First-principles data

Compound; Symmetry; Theory; Magnetic-ion PDOS normalized to the total DOS at the poorer DMFT gap edge (0 when the gap is absent or determined by a wide band) [%]
Mn2Ga; I4/mmm; PBEsol+DMFT at 600 K with a fixed double counting; 0.00
monoclinic sodium nickel oxide; -; r2SCAN+DMFT at 600 K; 54